DFT results

Task: estimate the HSE06 result for HfZrTi2O8 (Pm).
Answer: theoretical band-gap energy 4.5 eV

Task: estimate the PBEsol result for a (11-20) slab of wurtzite mercury telluride (d_slab = 4.6 Å).
Answer: theoretical band-gap energy 1.7 eV
In the lab, bulk HgTe (phase not stated) shows a band gap of 0.0 eV (zero-gap material).